Computed values

Within optB88-vdW//r²SCAN+rVV10, the reaction RuO4 → RuO3* + O* at a full inhibitor layer of methanesulfonic acid (bound by MeSO3H → CH3SO3* + ½ H2; 5.6 per nm²) on pristine (100) surface of TiN (1.78 nm² cell) (remark: not checked against measurements; from a constrained structure, not a true saddle; its electronic state is in doubt) is found to have an ETS − E(separated reactants) of 3.56 eV and an increase in TS energy caused by the inhibitor, relative to the uninhibited surface, each at its best site of 9.63 eV.

Within rev-vdW-DF2//r²SCAN+rVV10, the reaction Ru(EtCp)2 → C14H17Ru* + H* (by C-H scission; Ru(EtCp)2 = bis(ethylcyclopentadienyl)ruthenium) at a full inhibitor layer of p-toluidine (bound by toluidine → C7H8N* + ½ H2; 1.9 per nm²), less one molecule per cell, on clean Ru(0001) (1.57 nm² cell) (remark: not checked against measurements; a higher saddle may lie on the way) is found to have an ETS − E(separated reactants) of -0.86 eV, an energy barrier with respect to the adsorbed state of 1.10 eV and an increase in TS energy caused by the inhibitor, relative to the uninhibited surface, each at its best site of 0.98 eV.

The reaction O-H* + Hf(NO3)4 → O-Hf(NO3)3* + HNO3 at a full inhibitor layer of (dimethylamino)trimethylsilane (bound by SiMe3(NMe2) + H* → SiC3H9* + C2H7N; 2.5 per nm²), less one molecule per cell, on amorphous HfO₂ with 6.7 OH per 100 Å² of surface (1.19 nm² cell) was studied in rev-vdW-DF2//r²SCAN+rVV10 (remark: not checked against measurements; from a constrained structure, not a true saddle; one patch of a glass that a learned potential made; the true top may be higher), where its ETS − E(separated reactants) equals -0.39 eV, its energy barrier with respect to the adsorbed state equals 1.26 eV and its increase in TS energy caused by the inhibitor, relative to the uninhibited surface, each at its best site equals 0.75 eV.

The reaction [C2H3O2]* + MoO2(acac)2 → acac* + [C2H3O2]MoO2(acac)* (MoO2(acac)2 = bis(acetylacetonato)dioxomolybdenum) at a full inhibitor layer of acetic acid (bound by AcOH → C2H3O2* + ½ H2; 7.4 per nm²), less one molecule per cell, on clean W(110) (1.48 nm² cell) was studied in rev-vdW-DF2//r²SCAN+rVV10 (remark: not checked against measurements; from a constrained structure, not a true saddle; its electronic state is in doubt), where its ETS − E(separated reactants) equals 6.15 eV and its energy barrier with respect to the adsorbed state equals 6.78 eV.

Within r²SCAN+rVV10, the reaction RuO4 → RuO3* + O* at a full inhibitor layer of 1-octanethiol (bound by OctSH → C8H17S* + ½ H2; 6.1 per nm²) on clean Cu(111) (1.48 nm² cell) (remark: not checked against measurements; from a constrained structure, not a true saddle; the top may be a constrained point on the way into the layer) is found to have an ETS − E(separated reactants) of 1.25 eV and an increase in TS energy caused by the inhibitor, relative to the uninhibited surface, each at its best site of 4.06 eV.